Relaxed structures from a DFT study of interstitial O near the interface of amorphous Al2O3 on amorphous SiO2

They can include metastable forms and reference structures, such as a clean host or a free molecule. Learned potentials proposed many of the starting structures, and made any amorphous part.

A periodic cell (Al52O149Si35, charge +1, net moment 1 μB), relaxed in r2SCAN:
236
Lattice="11 0 0 0 11 0 0 0 24.3453" pbc="T T T"
Al 5.366 1.089 0.041
Al 2.416 2.834 0.065
O 0.849 2.029 0.223
Si 6.95 7.468 0.249
O 3.805 8.976 0.225
O 4.06 2.202 0.445
Si 8.717 5.208 0.406
O 3.022 6.05 0.375
Al 5.838 4.843 0.619
O 2.183 10.751 0.738
Al 10.419 2.897 0.815
Al 0.461 0.447 0.99
Al 9.773 7.772 1.131
O 7.504 4.417 1.197
O 5.904 6.582 1.183
O 8.004 8.333 1.197
O 9.686 1.381 1.346
O 1.706 8.177 1.507
Al 3.678 10.233 1.544
O 9.411 6.068 1.639
O 5.12 0.253 1.662
O 2.456 3.47 1.755
Al 2.279 6.509 1.849
O 5.288 4.101 2.102
Al 4.048 2.909 2.151
O 10.745 3.6 2.397
O 10.429 8.524 2.53
Al 8.505 1.263 2.631
O 0.447 10.889 2.695
O 1.101 5.588 2.817
Al 7.376 9.094 2.785
Al 1.176 9.251 2.847
O 7.483 10.841 2.778
Al 5.287 6.851 2.898
O 7.043 2.286 2.985
Al 6.993 4.144 3.006
Al 10.199 5.202 2.982
O 5.767 8.502 2.97
Al 1.405 3.742 3.145
O 2.994 9.932 3.138
Al 5.878 0.895 3.174
O 3.534 6.595 3.199
O 4.304 1.97 3.635
O 8.579 4.406 3.834
O 6.165 5.635 3.9
O 1.473 2.066 3.964
O 8.339 8.331 4.039
Al 0.179 0.893 4.107
O 9.444 1.373 4.141
Al 10.148 8.005 4.239
O 2.728 4.089 4.365
O 10.122 6.282 4.359
O 0.923 8.547 4.453
Al 3.8 10.347 4.633
O 5.499 10.871 4.589
Al 2.961 5.773 4.719
Al 2.982 2.366 4.982
O 10.859 3.971 5.08
Al 9.14 5.202 5.414
O 0.165 10.799 5.537
O 2.907 0.564 5.608
O 3.517 8.832 5.554
Al 8.975 2.052 5.723
O 10.806 2.797 5.694
Al 6.058 5.889 5.713
Al 7.734 8.084 5.692
O 4.258 5.741 5.889
O 7.832 6.279 5.934
O 1.78 6.527 5.95
Al 1.859 8.286 5.885
Al 6.573 0.013 6.019
O 7.116 1.703 6.005
O 6.002 7.723 6.125
O 9.835 8.35 6.135
O 7.903 9.875 6.069
Al 1.545 0.049 6.605
O 8.64 3.656 6.564
Al 9.614 10.189 6.564
O 3.112 3.05 6.837
Al 4.718 8.649 6.822
O 9.437 0.928 6.94
O 5.929 4.381 6.854
O 10.119 5.661 6.941
Al 7.028 3.074 7.137
O 5.482 10.22 7.086
Al 4.117 4.557 7.326
O 1.696 9.408 7.334
Al 1.37 5.775 7.551
Al 9.996 7.302 7.56
O 1.07 1.18 7.825
O 0.804 4.124 7.849
Al 9.986 4.1 7.882
Al 1.861 2.745 8.201
O 3.002 5.732 8.221
O 9.86 10.006 8.344
Al 10.36 0.852 8.517
O 0.485 7.066 8.478
O 4.115 8.816 8.48
O 8.649 7.616 8.623
O 9.921 2.561 8.808
O 6.935 2.706 8.841
Al 5.687 9.948 8.856
Al 2.506 9.341 8.987
O 7.308 10.806 8.963
O 4.344 4.021 9.106
O 8.925 4.745 9.225
Al 8.329 9.37 9.374
O 4.982 0.429 9.541
Al 8.04 6.204 9.534
Al 5.939 3.914 9.716
O 6.513 8.575 9.723
O 6.394 5.63 9.822
O 1.813 2.661 9.993
Al 3.359 5.258 10.029
O 2.474 10.793 9.957
Al 6.654 1.106 10.101
Al 9.051 3.168 10.217
Al 0.761 6.931 10.247
O 2.082 8.122 10.241
O 10.871 0.599 10.333
O 1.583 5.394 10.363
O 8.444 1.492 10.741
O 4.247 6.738 10.841
Al 1.613 1.106 10.881
Al 6.103 7.314 10.963
O 8.926 9.861 10.953
Al 4.158 10.882 11.01
O 6.02 2.747 11.066
O 8.014 6.869 11.149
O 10.385 3.862 11.229
Si 9.517 0.297 11.254
O 10.519 7.367 11.314
Al 1.331 3.865 11.405
Si 3.21 7.88 11.47
O 3.341 4.185 11.65
O 3.986 9.244 11.605
O 5.98 0.195 11.669
O 3.164 0.932 12.027
O 8.076 3.88 11.963
Si 9.22 7.147 12.225
O 0.955 2.108 12.358
Si 6.672 3.169 12.505
Si 9.621 4.284 12.627
O 2.296 7.259 12.638
O 6.148 7.904 12.606
O 9.889 0.603 12.789
O 1.011 4.826 12.883
O 9.43 5.782 13.099
Si 3.942 4.131 13.177
O 5.596 4.196 13.151
Si 6.286 0.378 13.256
O 8.717 8.23 13.285
O 6.996 1.862 13.39
Si 10.753 1.815 13.455
Si 3.447 1.151 13.637
Si 1.857 5.985 13.603
O 9.868 3.152 13.717
Si 7.153 8.514 13.698
O 3.502 2.741 13.898
O 7.101 10.148 13.86
O 4.862 0.48 14.002
O 3.305 5.343 14.047
O 2.382 0.316 14.488
O 0.912 6.581 14.752
O 0.127 1.396 14.945
O 6.849 7.822 15.121
Si 1.27 0.507 15.642
O 0.69 10.103 16.121
Si 0.123 6.499 16.157
O 9.955 5.37 16.302
O 10.417 7.922 16.468
Si 6.901 7.829 16.73
O 1.889 1.291 16.875
O 7.251 9.387 17.128
O 1.257 6.21 17.249
Si 10.85 9.277 17.226
O 7.885 6.658 17.261
O 5.489 7.316 17.322
O 8.163 1.2 17.466
Si 8.913 5.461 17.567
O 1.803 3.689 17.795
O 8.221 3.978 17.801
O 9.607 10.105 17.804
Si 8.077 10.582 17.885
O 3.261 8.316 17.972
Si 1.97 2.154 18.213
Si 1.957 5.216 18.287
O 3.512 5.669 18.297
Si 4.288 7.108 18.348
Si 8.095 2.498 18.496
O 0.745 8.957 18.521
O 9.766 5.996 18.847
O 3.422 1.907 18.884
Si 2.246 8.943 19.061
O 0.883 1.598 19.307
O 6.707 2.212 19.328
O 2.711 10.427 19.441
O 7.392 10.647 19.356
O 9.251 2.441 19.657
O 1.16 5.298 19.706
O 4.752 7.227 19.912
Si 3.464 0.732 20.001
Si 6.52 0.788 20.111
Si 10.67 5.754 20.169
O 4.982 0.371 20.265
O 2.313 7.968 20.346
Si 0.952 1.358 20.926
O 9.812 4.683 21.003
Si 9.642 3.111 21.092
Si 3.662 7.486 21.098
O 10.821 6.945 21.221
O 2.554 1.262 21.275
O 0.274 0.029 21.56
O 7.01 0.813 21.625
O 0.083 2.543 21.59
O 3.383 6.222 22.035
O 4.22 8.736 21.955
O 8.482 2.853 22.19
O 9.809 9.04 22.214
Si 10.889 7.841 22.535
Si 10.274 10.484 22.714
Si 7.858 1.49 22.785
O 1.39 8.371 22.849
O 9.091 0.491 23.089
O 2.473 4.005 23.181
Si 3.442 5.28 23.346
Si 4.835 9.275 23.307
O 5.003 10.846 23.284
O 4.993 4.792 23.516
O 6.22 8.463 23.612
O 7.823 6.281 23.877
O 10.373 7.244 23.96
O 6.938 1.747 24.09
O 9.742 4.152 24.188
O 10.988 10.193 24.186
Al 1.882 9.119 24.304

A periodic cell (Al52O149Si35, charge +2), relaxed in r2SCAN:
236
Lattice="11 0 0 0 11 0 0 0 24.3453" pbc="T T T"
Al 5.39 1.115 0.027
Al 2.439 2.842 0.018
O 0.853 2.065 0.186
Si 6.979 7.541 0.227
O 3.816 9.008 0.198
O 4.095 2.239 0.421
Si 8.742 5.279 0.381
O 3.067 6.07 0.368
Al 5.861 4.913 0.602
O 2.214 10.812 0.711
Al 10.442 2.954 0.794
Al 0.487 0.491 0.965
Al 9.814 7.844 1.1
O 7.529 4.478 1.18
O 5.937 6.655 1.172
O 8.039 8.412 1.175
O 9.722 1.442 1.372
O 1.732 8.234 1.479
Al 3.712 10.282 1.499
O 9.409 6.149 1.626
O 5.165 0.288 1.663
O 2.457 3.462 1.717
Al 2.321 6.579 1.817
Al 4.072 2.964 2.109
O 5.317 4.157 2.088
O 10.761 3.677 2.38
O 10.463 8.595 2.512
Al 8.535 1.35 2.642
O 0.496 10.953 2.683
O 1.122 5.664 2.768
Al 7.429 9.17 2.766
Al 1.227 9.305 2.82
O 7.527 10.922 2.812
Al 10.238 5.298 2.932
Al 5.33 6.931 2.881
Al 7.025 4.221 2.981
O 5.824 8.576 2.978
O 7.076 2.358 3.06
Al 1.427 3.822 3.087
O 3.037 9.981 3.101
Al 5.901 0.945 3.185
O 3.574 6.681 3.183
O 4.312 2.004 3.586
O 8.627 4.498 3.807
O 6.226 5.709 3.878
O 1.406 2.194 4.048
O 8.395 8.44 4.048
Al 0.203 0.948 4.079
O 9.491 1.515 4.171
O 2.773 4.173 4.25
Al 10.2 8.082 4.217
O 10.162 6.356 4.339
O 0.982 8.579 4.423
Al 3.834 10.406 4.593
Al 3.021 5.832 4.69
O 5.538 10.945 4.65
Al 3.006 2.445 4.915
O 10.932 4.108 5.155
Al 9.156 5.285 5.381
O 3.544 8.906 5.529
O 0.254 10.872 5.51
O 2.961 0.629 5.553
Al 8.801 2.058 5.696
Al 6.113 5.969 5.685
Al 7.766 8.195 5.682
O 4.327 5.744 5.84
O 7.883 6.389 5.948
Al 1.889 8.369 5.879
O 1.913 6.602 6.037
O 6.024 7.79 6.048
Al 6.557 0.026 6.118
O 9.949 8.455 6.126
O 7.997 9.996 6.105
O 7.073 1.737 6.218
O 0.227 3.387 6.155
O 8.676 3.694 6.456
Al 9.747 10.321 6.503
Al 1.63 0.163 6.595
O 3.168 3.138 6.617
Al 4.71 8.644 6.796
O 9.601 1.102 6.863
O 6.024 4.496 6.907
O 10.148 5.711 6.893
Al 4.231 4.503 7.228
O 5.605 10.103 7.214
Al 7.13 3.227 7.274
O 1.74 9.508 7.319
Al 10.146 7.33 7.486
Al 1.686 5.881 7.694
O 1.246 1.363 7.793
O 0.979 4.235 7.897
Al 9.995 4.241 7.871
Al 2.271 2.841 8.272
O 3.326 5.682 8.311
O 10.114 10.256 8.27
O 0.617 7.113 8.446
Al 10.544 1.117 8.474
O 4.058 8.706 8.461
O 8.882 7.825 8.609
O 9.84 2.73 8.768
O 4.094 3.409 8.847
Al 5.772 9.495 8.948
O 7.044 2.878 8.988
O 8.653 4.968 9.008
Al 2.492 9.374 8.994
Al 7.845 6.564 9.338
Al 8.91 9.485 9.317
O 7.368 10.297 9.252
O 6.348 7.727 9.448
O 5.116 0.026 9.663
Al 5.554 3.468 9.812
O 1.774 2.706 9.994
Al 8.692 3.246 10.042
O 2.526 10.842 9.959
O 5.517 5.165 10.245
Al 3.562 5.298 10.159
O 10.945 0.776 10.288
O 1.637 5.418 10.254
Al 0.726 6.927 10.262
O 1.936 8.248 10.313
Al 6.708 0.619 10.386
O 8.418 1.338 10.681
Al 1.664 1.179 10.899
O 9.332 9.826 10.948
O 4.01 6.856 11.019
O 5.873 2.318 11.12
O 10.175 3.88 11.08
O 7.773 6.534 11.091
Al 5.872 6.884 11.074
O 10.278 7.162 11.12
Al 4.112 10.792 11.094
Si 9.66 0.352 11.24
Al 1.227 3.89 11.303
O 3.323 4.119 11.609
Si 2.983 7.975 11.615
O 7.879 3.711 11.851
O 3.754 9.304 11.895
O 5.962 10.885 11.863
O 3.191 0.977 12.041
Si 9.021 6.959 12.102
O 0.945 2.198 12.333
Si 6.549 2.941 12.497
Si 9.415 4.186 12.494
O 6.026 7.765 12.594
O 1.997 7.302 12.68
O 9.979 0.617 12.785
O 0.919 4.852 12.752
O 9.24 5.66 13.047
O 5.505 3.998 13.134
O 8.567 8.135 13.082
Si 3.85 4.065 13.166
Si 6.223 0.223 13.433
O 6.983 1.694 13.427
Si 10.768 1.883 13.448
O 9.754 3.128 13.622
Si 1.729 5.947 13.587
Si 3.378 1.135 13.681
Si 7.055 8.349 13.691
O 3.359 2.728 13.947
O 3.224 5.344 13.942
O 6.981 9.962 14.037
O 4.79 0.49 14.111
O 2.273 0.27 14.447
O 0.82 6.428 14.798
O 0.158 1.56 14.956
O 6.891 7.6 15.105
Si 1.199 0.533 15.637
O 0.479 10.183 16.076
Si 0.065 6.442 16.216
O 9.89 5.328 16.352
O 10.408 7.897 16.48
Si 6.873 7.74 16.719
O 1.916 1.227 16.875
O 7.197 9.32 17.058
Si 10.786 9.276 17.225
O 1.207 6.175 17.304
O 5.437 7.247 17.263
O 7.843 6.615 17.354
O 8.124 1.131 17.493
Si 8.865 5.405 17.626
O 1.787 3.645 17.792
O 8.173 3.922 17.834
O 3.239 8.287 17.933
O 9.515 10.001 17.878
Si 7.992 10.502 17.88
Si 1.977 2.11 18.209
Si 1.933 5.167 18.311
O 3.482 5.636 18.308
Si 4.257 7.075 18.321
Si 8.08 2.437 18.52
O 0.765 9.033 18.471
O 3.425 1.891 18.899
O 9.747 5.937 18.885
Si 2.256 8.951 19.028
O 0.884 1.544 19.294
O 7.246 10.547 19.318
O 6.721 2.154 19.392
O 2.781 10.407 19.435
O 9.265 2.413 19.655
O 1.149 5.232 19.738
O 4.742 7.234 19.876
Si 3.466 0.731 20.031
Si 6.514 0.725 20.154
Si 10.665 5.714 20.197
O 2.305 7.974 20.317
O 4.968 0.423 20.409
Si 0.937 1.329 20.914
Si 9.64 3.086 21.092
O 9.806 4.661 21.053
Si 3.663 7.508 21.067
O 10.83 6.933 21.219
O 2.529 1.243 21.289
O 7.128 0.674 21.63
O 0.081 2.517 21.583
O 0.262 10.998 21.55
O 4.234 8.759 21.922
O 3.393 6.256 22.023
O 8.482 2.814 22.188
O 9.805 9.022 22.252
Si 10.913 7.833 22.526
Si 10.29 10.466 22.727
Si 7.896 1.444 22.792
O 1.405 8.395 22.826
O 9.149 0.493 23.167
O 2.504 4.034 23.16
Si 3.471 5.31 23.325
Si 4.84 9.311 23.272
O 4.983 10.885 23.277
O 5.026 4.833 23.497
O 6.24 8.53 23.594
O 7.843 6.348 23.858
O 10.423 7.234 23.963
O 6.972 1.729 24.088
O 9.759 4.21 24.175
O 0.032 10.183 24.202
Al 1.887 9.175 24.27

A periodic cell (Al52O149Si35, charge -1, net moment 1 μB), relaxed in r2SCAN:
236
Lattice="11 0 0 0 11 0 0 0 24.3453" pbc="T T T"
Al 1.82 9.192 0.003
Al 5.3 1.145 0.075
O 0.826 2.045 0.193
Al 2.365 2.914 0.169
O 3.764 9.038 0.231
Si 6.929 7.484 0.279
Si 8.679 5.205 0.428
O 3.003 6.136 0.384
O 4.018 2.27 0.519
Al 10.375 2.913 0.743
Al 5.781 4.859 0.662
O 2.147 10.799 0.809
Al 0.42 0.516 1.088
O 7.447 4.429 1.197
O 5.872 6.602 1.195
Al 9.754 7.735 1.194
O 7.988 8.324 1.228
O 9.646 1.393 1.304
O 1.687 8.247 1.541
O 9.422 6.026 1.643
Al 3.642 10.26 1.585
O 5.083 0.267 1.657
O 2.389 3.561 1.823
Al 2.256 6.565 1.882
O 5.238 4.15 2.155
Al 3.96 2.993 2.267
O 10.744 3.63 2.251
O 10.396 8.626 2.513
Al 8.479 1.265 2.613
O 7.425 10.858 2.702
O 1.094 5.663 2.82
Al 7.344 9.127 2.792
O 0.414 10.996 2.8
O 7.005 2.295 2.924
Al 5.285 6.867 2.926
Al 1.143 9.359 2.877
Al 6.978 4.146 3.021
O 5.739 8.523 2.963
Al 10.223 5.133 3.068
Al 5.856 0.915 3.168
O 3.54 6.627 3.216
O 2.984 9.96 3.176
Al 1.283 3.794 3.298
O 4.322 1.965 3.668
O 8.532 4.383 3.829
O 1.567 2.058 3.881
O 6.175 5.667 3.92
O 9.334 1.275 4.127
O 8.309 8.422 4.058
Al 10.127 8.095 4.215
Al 0.14 1.092 4.287
O 9.975 6.412 4.266
O 2.812 4.086 4.358
O 0.918 8.563 4.443
O 5.511 10.865 4.589
O 10.97 4.28 4.681
Al 2.996 5.765 4.718
Al 3.807 10.365 4.658
Al 2.967 2.36 4.98
Al 9.29 5.152 5.346
O 3.547 8.821 5.546
O 2.878 0.547 5.631
O 0.101 10.724 5.586
Al 9.146 2.011 5.736
O 10.904 2.334 5.733
Al 6.121 5.853 5.736
Al 7.778 8.034 5.707
Al 1.878 8.283 5.849
O 4.299 5.718 5.904
O 1.823 6.534 5.928
Al 6.598 0.005 6.016
O 7.116 1.687 6.004
O 7.909 6.221 5.964
O 9.818 8.327 6.143
O 7.88 9.817 6.144
O 6.046 7.675 6.165
Al 1.498 0.021 6.597
O 8.73 3.613 6.551
Al 9.592 10.151 6.589
O 3.133 3.009 6.849
Al 4.747 8.622 6.805
O 5.973 4.349 6.888
O 10.244 5.629 6.909
O 9.315 0.848 7.04
Al 7.105 3.044 7.106
O 5.485 10.207 7.08
Al 4.125 4.525 7.307
O 1.715 9.372 7.322
Al 1.326 5.733 7.471
Al 10.007 7.256 7.531
Al 10.063 4.014 7.792
O 1.102 1.073 7.913
O 0.848 4.082 7.872
Al 1.856 2.681 8.17
O 2.969 5.68 8.2
O 9.882 9.936 8.382
Al 10.365 0.793 8.512
O 0.496 7.046 8.466
O 4.139 8.783 8.477
O 8.676 7.57 8.623
O 9.991 2.513 8.804
O 7.011 2.693 8.846
Al 5.703 9.916 8.838
Al 2.519 9.306 8.954
O 7.318 10.766 8.989
O 4.372 4.011 9.101
O 8.978 4.704 9.17
Al 8.354 9.329 9.366
O 4.992 0.4 9.535
Al 8.089 6.15 9.508
Al 5.972 3.889 9.678
O 6.53 8.534 9.712
O 6.437 5.599 9.827
O 1.83 2.625 9.992
Al 3.348 5.227 9.981
O 2.495 10.736 9.977
Al 6.668 1.077 10.082
Al 9.069 3.13 10.144
Al 0.773 6.906 10.212
O 2.103 8.091 10.231
O 10.878 0.547 10.354
O 1.589 5.372 10.384
O 8.458 1.469 10.742
O 4.261 6.696 10.817
Al 1.615 1.067 10.857
Al 6.127 7.253 10.918
O 6.018 2.719 11.044
O 8.916 9.825 10.971
Al 4.154 10.837 10.989
O 8.064 6.825 11.129
O 10.376 3.821 11.222
Si 9.516 0.262 11.253
O 10.569 7.345 11.336
Al 1.337 3.835 11.385
Si 3.231 7.842 11.448
O 3.347 4.148 11.644
O 4.007 9.204 11.619
O 5.981 0.164 11.66
O 3.176 0.891 12.03
O 8.056 3.865 11.969
Si 9.253 7.108 12.213
O 0.959 2.067 12.356
Si 6.665 3.133 12.483
Si 9.596 4.239 12.604
O 2.333 7.226 12.638
O 6.173 7.835 12.574
O 9.878 0.567 12.796
O 1.036 4.779 12.887
O 9.456 5.74 13.091
Si 6.29 0.342 13.238
Si 3.943 4.096 13.162
O 5.596 4.154 13.151
O 8.729 8.173 13.291
O 6.995 1.828 13.377
Si 10.748 1.785 13.436
Si 3.463 1.12 13.629
Si 1.877 5.951 13.583
O 9.862 3.119 13.706
Si 7.158 8.468 13.665
O 7.105 10.103 13.834
O 3.512 2.708 13.899
O 4.875 0.445 14.007
O 3.319 5.306 14.05
O 2.404 0.305 14.511
O 0.933 6.559 14.74
O 0.122 1.368 14.932
O 6.819 7.801 15.102
Si 1.282 0.522 15.644
Si 0.143 6.509 16.141
O 0.732 10.117 16.159
O 9.97 5.387 16.312
O 10.442 7.939 16.446
Si 6.893 7.841 16.706
O 1.871 1.353 16.864
O 7.263 9.404 17.071
O 1.269 6.242 17.247
O 7.884 6.676 17.239
Si 10.864 9.283 17.23
O 5.492 7.349 17.348
O 8.175 1.218 17.44
Si 8.921 5.49 17.569
O 1.795 3.732 17.823
O 8.222 4.005 17.793
O 9.608 10.112 17.783
Si 8.078 10.596 17.846
O 3.259 8.347 17.992
Si 1.96 2.19 18.217
Si 1.95 5.26 18.309
O 3.509 5.705 18.321
Si 4.288 7.144 18.378
Si 8.107 2.515 18.479
O 0.735 8.957 18.539
O 9.757 6.053 18.846
O 3.42 1.934 18.867
Si 2.239 8.97 19.084
O 0.884 1.628 19.312
O 6.724 2.216 19.312
O 7.367 10.646 19.301
O 2.694 10.464 19.432
O 9.276 2.467 19.616
O 1.14 5.359 19.715
O 4.748 7.262 19.937
Si 3.456 0.765 19.994
Si 6.522 0.786 20.091
O 4.976 0.395 20.23
Si 10.647 5.809 20.189
O 2.317 8.005 20.368
Si 0.95 1.407 20.941
O 9.772 4.716 20.971
Si 9.62 3.141 21.071
Si 3.66 7.52 21.14
O 2.559 1.312 21.261
O 10.794 6.986 21.253
O 0.276 0.086 21.575
O 7.03 0.762 21.591
O 0.07 2.603 21.569
O 3.364 6.244 22.044
O 4.233 8.77 21.974
O 8.415 2.857 22.099
O 9.816 9.109 22.221
Si 10.876 7.9 22.572
Si 7.82 1.507 22.763
Si 10.282 10.547 22.751
O 1.379 8.431 22.866
O 9.089 0.559 23.079
O 2.437 4.052 23.234
Si 4.816 9.329 23.345
O 4.976 10.903 23.282
Si 3.41 5.324 23.388
O 4.962 4.829 23.538
O 6.196 8.507 23.658
O 7.808 6.309 23.895
O 6.871 1.788 24.028
O 10.358 7.312 23.985
O 9.632 4.137 24.104
O 0.001 10.266 24.206

A periodic cell (Al52O149Si35, charge +1, net moment 1 μB), relaxed in r2SCAN:
236
Lattice="11 0 0 0 11 0 0 0 24.3453" pbc="T T T"
Al 5.377 1.078 0.032
Al 2.437 2.84 0.071
O 0.863 2.048 0.244
Si 6.929 7.418 0.249
O 3.792 8.984 0.191
O 3.108 6.072 0.36
O 4.068 2.187 0.455
Si 8.709 5.172 0.457
Al 5.882 4.798 0.706
O 2.179 10.762 0.719
Al 10.439 2.915 0.848
Al 0.466 0.455 1.001
Al 9.761 7.829 1.051
O 5.913 6.549 1.221
O 7.99 8.309 1.165
O 9.721 1.401 1.363
O 7.552 4.423 1.362
O 1.732 8.192 1.491
Al 3.656 10.212 1.535
O 5.102 0.213 1.632
O 9.486 6.101 1.579
O 2.463 3.466 1.767
Al 2.434 6.581 1.834
Al 4.048 2.871 2.167
O 5.285 4.067 2.174
O 10.764 3.726 2.406
O 10.433 8.467 2.507
Al 8.485 1.207 2.583
O 7.476 10.785 2.699
O 0.443 10.869 2.695
Al 10.538 5.435 2.808
O 1.274 5.659 2.821
Al 7.371 9.06 2.763
O 6.995 2.189 2.885
Al 5.359 6.831 2.944
Al 1.163 9.233 2.85
O 5.763 8.496 2.957
Al 5.868 0.819 3.137
Al 6.95 4.02 3.15
O 2.982 9.916 3.135
Al 1.44 3.705 3.183
O 3.614 6.602 3.22
O 4.285 1.917 3.635
O 6.236 5.623 3.933
O 1.471 2.044 3.959
O 8.319 8.318 4.024
Al 0.146 0.887 4.109
O 9.406 1.295 4.086
O 9.978 6.209 4.238
Al 10.104 7.976 4.232
O 8.303 3.901 4.333
O 2.756 4.07 4.373
O 0.894 8.496 4.441
Al 3.796 10.34 4.63
O 5.501 10.842 4.574
Al 3.001 5.763 4.719
Al 2.995 2.339 5.001
O 10.885 4.026 5.021
Al 9.119 5.136 5.437
Al 8.852 2.256 5.528
O 10.718 2.819 5.536
O 3.515 8.82 5.543
O 0.162 10.783 5.521
O 2.9 0.546 5.612
Al 7.743 8.105 5.702
Al 6.099 5.879 5.758
O 4.289 5.724 5.888
O 1.793 6.512 5.914
Al 1.856 8.275 5.873
Al 6.556 0.066 6.02
O 7.028 1.776 6.002
O 7.868 6.297 5.957
O 7.874 9.912 6.024
O 6.013 7.722 6.136
O 9.793 8.361 6.095
Al 9.568 10.3 6.484
Al 1.526 0.039 6.604
O 8.667 3.693 6.735
O 9.393 1.058 6.801
O 3.126 3.037 6.839
Al 4.722 8.658 6.815
O 5.949 4.409 6.924
O 10.179 5.68 6.902
O 5.466 10.24 7.07
Al 7.053 3.094 7.198
Al 4.12 4.56 7.339
O 1.685 9.397 7.32
Al 1.331 5.768 7.514
Al 9.985 7.318 7.525
O 1.04 1.201 7.787
O 0.797 4.106 7.818
Al 9.989 4.126 7.924
Al 1.858 2.743 8.193
O 2.967 5.72 8.2
O 9.807 10.101 8.259
Al 10.299 0.919 8.428
O 0.474 7.085 8.454
O 4.106 8.831 8.467
O 8.65 7.655 8.598
O 9.912 2.589 8.845
Al 5.667 9.981 8.843
O 6.957 2.743 8.907
O 7.282 10.849 8.944
Al 2.494 9.344 8.975
O 4.338 4.042 9.119
O 8.962 4.808 9.262
Al 8.313 9.413 9.329
O 4.963 0.459 9.536
Al 8.042 6.247 9.528
Al 5.927 3.95 9.746
O 6.503 8.603 9.693
O 6.397 5.663 9.822
O 2.458 10.804 9.933
O 1.805 2.67 9.982
Al 3.33 5.267 10.021
Al 6.637 1.132 10.113
Al 9.011 3.19 10.228
Al 0.743 6.939 10.223
O 2.067 8.127 10.226
O 10.854 0.613 10.291
O 1.554 5.399 10.352
O 8.42 1.505 10.753
O 4.232 6.75 10.821
Al 1.578 1.111 10.855
Al 6.094 7.343 10.939
O 8.924 9.874 10.906
Al 4.134 10.899 10.997
O 5.978 2.771 11.09
O 8.008 6.915 11.137
Si 9.512 0.311 11.219
O 10.363 3.867 11.239
O 10.518 7.38 11.309
Al 1.306 3.872 11.402
Si 3.198 7.89 11.453
O 3.972 9.255 11.58
O 5.961 0.212 11.664
O 3.318 4.206 11.652
O 3.132 0.933 12.019
O 8.05 3.898 11.969
Si 9.215 7.17 12.214
O 0.935 2.119 12.346
Si 6.646 3.189 12.521
Si 9.603 4.298 12.631
O 2.292 7.269 12.626
O 6.137 7.934 12.583
O 9.882 0.601 12.761
O 0.988 4.842 12.879
O 9.408 5.801 13.09
Si 3.919 4.144 13.178
O 5.573 4.217 13.171
Si 6.265 0.395 13.252
O 8.714 8.259 13.271
Si 10.729 1.818 13.438
O 6.971 1.879 13.401
Si 3.422 1.157 13.626
Si 1.841 6.002 13.592
O 9.847 3.157 13.714
Si 7.146 8.537 13.675
O 3.478 2.748 13.888
O 7.087 10.168 13.853
O 4.837 0.487 13.992
O 3.279 5.352 14.052
O 2.363 0.325 14.487
O 0.899 6.616 14.737
O 0.097 1.385 14.928
O 6.845 7.83 15.092
Si 1.246 0.515 15.634
Si 0.125 6.511 16.146
O 0.684 10.11 16.137
O 9.96 5.377 16.277
O 10.422 7.927 16.495
Si 6.909 7.838 16.697
O 1.852 1.314 16.866
O 7.279 9.392 17.095
O 1.268 6.208 17.226
O 7.881 6.657 17.227
Si 10.861 9.281 17.25
O 5.494 7.337 17.293
O 8.188 1.201 17.466
Si 8.909 5.461 17.533
O 1.834 3.699 17.814
O 8.215 3.979 17.764
O 9.618 10.101 17.843
Si 8.086 10.581 17.877
O 3.287 8.355 17.984
Si 1.975 2.157 18.209
Si 1.968 5.234 18.282
O 3.519 5.701 18.297
Si 4.308 7.133 18.334
Si 8.11 2.509 18.48
O 0.767 8.963 18.54
O 9.755 5.987 18.819
O 3.431 1.873 18.857
Si 2.265 8.941 19.089
O 0.896 1.612 19.319
O 6.73 2.218 19.324
O 7.363 10.639 19.329
O 2.718 10.413 19.529
O 9.272 2.495 19.638
O 1.157 5.325 19.694
O 4.804 7.237 19.891
Si 3.473 0.745 20.02
Si 6.534 0.793 20.105
Si 10.664 5.787 20.14
O 4.993 0.411 20.304
O 2.349 7.916 20.339
Si 0.971 1.409 20.94
O 9.824 4.734 21.017
Si 9.647 3.16 21.08
O 10.799 7.024 21.145
Si 3.716 7.471 21.082
O 2.575 1.328 21.28
O 0.319 0.086 21.613
O 7.076 0.795 21.604
O 0.086 2.592 21.585
O 4.228 8.749 21.927
O 3.504 6.204 22.037
O 8.47 2.893 22.158
O 9.805 9.115 22.173
Si 10.874 7.9 22.471
Si 10.281 10.536 22.726
Si 7.869 1.528 22.769
O 1.378 8.408 22.811
O 9.123 0.566 23.117
O 2.525 4.019 23.196
Si 4.845 9.262 23.288
O 5.066 10.826 23.269
Si 3.531 5.267 23.353
O 5.062 4.741 23.58
O 6.194 8.389 23.596
O 7.794 6.202 23.91
O 10.341 7.292 23.882
O 6.931 1.781 24.063
O 9.711 4.118 24.204
O 10.965 10.19 24.208
Al 1.873 9.138 24.275
